DFT results

Q: What does PBEsol give for Ti₂Mo₂Ru [I4/mmm]?
A: The volume is 14.8 Å3/atom.

Q: What does r2SCAN give for Cr₈Co [I4/mmm]?
A: The volume is 11.3 Å3/atom.